Calculated properties

Q: What does r2SCAN give for the (100) surface of MgAg4In (C2/m) (remark: on (100), next to Ag and Mg)?
A: The energy of H2O's fragments side by side in r2SCAN is -0.69 eV.